Computed values

rVV10 run on S4SnTa (space group C2/m), nanosheet, 5-layer finished: cleavage energy Ecl = 0.41 J m-2
hybrid DFT (HSE06) run on GaHfPt (space group P-62c) finished: D(E) averaged from about 0.4 eV below to about 0.4 eV above EF = 0.210 states/eV per atom
DFT (r2SCAN) run on Au2CuSn4 (space group C2/m), neutral Sn interstitial, 28-atom cell, from the pure elements finished: formation energy E_f = 1.88 eV
DFT (r2SCAN) run on BGeNaO4(100) (space group I-4), film thickness 4.8 Å finished: surface energy per unit area = 0.55 J m-2
vdW-DF3-opt1 run on Ti2RuRh (space group Fm-3m), (110) surface, 6.5 Å film finished: work function Φ = 4.64 eV
DFT (LDA) run on ZrTiCo2Ni12 (space group I4/mmm) finished: magnetic moment = 0.41 μ_B/atom
DFT-PBEsol run on O8Pd3Zn2 (space group C2/m) finished: lowest optical phonon frequency at Γ (imaginary shown as negative) = 115.5 1/cm
DFT-PBEsol run on CuOSZn(11-20) (space group P3m1), film thickness 10.0 Å finished: work function Φ = 5.61 eV
hybrid DFT (HSE06) run on Ta8W(100) (space group I4/mmm), film thickness 19.6 Å (remark: doubtful: it includes the strain energy of another functional's geometry) finished: surface energy per unit area = 2.60 J m-2
DFT (LDA) run on ClCsO2Rb(010) (space group Cm), film thickness 7.3 Å (remark: doubtful: the cells may differ in a second way, such as a distortion that only some of them made, so their differences needn't come from the stated change) finished: work function Φ = 3.78 eV
DFT-PBEsol run on CuZnGaS3 (space group Cm) finished: transverse elastic wave velocity in the polycrystal = 2.867 km s⁻¹, θD^el = 360.2 K
hybrid DFT (HSE06) run on Al3GaIn2N6 (space group Pm), Si at the N position (site 2 of 6), 4.17% Si doping finished: calculated widest DOS gap near the Fermi level EF = 1.050 eV, calculated HOMO-LUMO gap = 1.050 eV, cell spin magnetic moment = 1 μ_B, max. atomic spin moment ms = 0.220 μ_B
DFT (r2SCAN) run on Ag2GeSSe2 (space group Cmc21), (010) surface, 10.7 Å film finished: surface energy per unit area = 0.23 J m-2
DFT-PBEsol run on FePt2Ti (space group I4/mmm) finished: magnetic moment = 0.60 μ_B/atom
r2SCAN+D3(BJ)-ATM run on AlCuPt2 (space group P4/mmm), In at the Cu position, 1/8 substitution finished: D(E) averaged from about 0.4 eV below to about 0.4 eV above EF = 0.211 states/eV per atom
DFT (r2SCAN) run on Al5As4InP2 (space group Pm), neutral As vacancy (site 2 of 4), 24 atoms per supercell, pure elements as reference finished: formation energy E_f = 3.02 eV
DFT-PBEsol run on AlCr4W (space group F-43m), neutral He interstitial, 24 atoms per supercell, pure elements as reference finished: formation energy E_f = 4.85 eV
DFT (r2SCAN) run on Al4CoRh2 (space group P4/mmm), neutral Rh-on-Co antisite, 28 atoms per supercell, pure elements as reference finished: formation energy E_f = -1.26 eV
DFT (LDA) run on Ag4Cu3(110) (space group C2/m), film thickness 10.9 Å finished: D(E) averaged from about 0.2 eV below to about 0.2 eV above EF = 0.291 states/eV per atom
r2SCAN+SOC run on AsFeTa (space group Pnma), Sc at the Ta position, 1/8 substitution (remark: doubtful: it includes the strain energy of another functional's geometry) finished: substitutional energy = -1.46 eV
DFT (r2SCAN) run on BaAg2VS4 (space group I222), neutral V vacancy, 32-atom cell finished: D(E) averaged from about 0.4 eV below to about 0.4 eV above EF = 0.322 states/eV per atom, near-EF spin polarization = 13.99 %, cell spin magnetic moment = 0.746 μ_B, max. atomic spin moment ms = 0.781 μ_B
DFT (r2SCAN) run on NiRh3 (space group Pm-3m) finished: D(E) averaged from about 0.4 eV below to about 0.4 eV above EF = 1.078 states/eV per atom, near-EF spin polarization = -23.53 %, max. atomic spin moment ms = 0.984 μ_B
AM05 run on La2O5Zr (space group Cmcm), neutral La vacancy, 32 atoms per supercell finished: calculated widest DOS gap near the Fermi level EF = 2.585 eV, calculated HOMO-LUMO gap = 0.586 eV
DFT-PBEsol run on AgAs2Sc, (101) slab, thickness ≈ 11 Å, indices referred to the ordered cell, Pd substituted for the outermost Ag finished: D(E) averaged from about 0.2 eV below to about 0.2 eV above EF = 0.444 states/eV per atom